Calculated properties

LiAgC2 (P-6m2), (11-20) facet, 7.5 Å slab by HSE06 hybrid DFT => calculated band gap 2.17 eV
Pt2SSe3, neutral S-on-Pt antisite (next to 1 S and 5 Se) in a sheet, 24-atom cell by HISS (remark: doubtful) => electron affinity 4.21 eV
Ga2SnTe (I-42d), (110) facet, 13.1 Å slab by WC => electron affinity 4.05 eV
La4SnSbSe2 (P2/m), point defect Sb_Se× (site 1 of 2), 32-atom cell, chemical potentials of the pure elements by GGA-PBEsol => defect formation energy 1.72 eV
SrCa2Cu2 (P4/mbm), point defect Y_Sr, 1 in every 6 substituted by GGA-PBEsol => density of states within about 0.4 eV of the Fermi level 0.708 states/eV per atom
Ti6NO (P-31c) by r2SCAN meta-GGA => volume 13.6 Å³ per atom
LaScTiIr2 (I-4m2), (100) facet, 4.3 Å slab by MACE-MPA-0 (machine-learned potential) => surface energy 1.09 J/m²
Hg2Zn3Se2Te3 (Cm), point defect Te_i×, 30-atom cell, chemical potentials of the pure elements by r2SCAN+D3(BJ) (remark: doubtful: it includes the strain energy of another functional's geometry) => defect formation energy 1.95 eV
Ti2TaFe (P4/mmm), (110) facet, 12.6 Å slab by PET-OMat-S (machine-learned potential) => surface energy 1.97 J/m²
Nb2Cu3Al (P6_3/mmc), (10-10) facet, 4.3 Å slab by PBEsol+DMFT => largest lasting moment of a d shell in the paramagnet 0.203 μB, largest instantaneous moment of a d shell 1.801 μB, mass enhancement of the quasiparticles 1.129
WFe4Zn (F-43m), neutral Zn vacancy, 24-atom cell by PBEsol+DMFT => largest lasting moment of a d shell in the paramagnet 1.001 μB, largest instantaneous moment of a d shell 2.014 μB
Pt3ZnPbSb (Amm2) by optB88-vdW => density of states within about 0.4 eV of the Fermi level 0.358 states/eV per atom